Computed values

Task: estimate the r2SCAN meta-GGA result for interstitial H next to interstitial H in HfO2 in Pca21 (charge 0, C1 symmetry, local vibrational mode: the 3rd highest of 4, mainly a rattling of the whole H2 molecule).
Answer: KE(H)/KE(mode) for one of the defect's two H atoms 0.50 and modal KE fraction on the other defect H 0.41

Q: What does r2SCAN meta-GGA give for a B–Mn defect pair (B(Si)–Mnᵢ) in diamond cubic Si in Fd3̄m (charge +1, C3v symmetry, local vibrational mode: the only one)?
A: The proportion of the vibrational mode's kinetic energy localised on the boron of the defect is 0.88, the kinetic energy distribution (KED) fraction for one silicon atom 2.10 Å from the defect's boron is 0.09 and the angle between ⟨111⟩ and the displacement of the defect B atom is 1 °.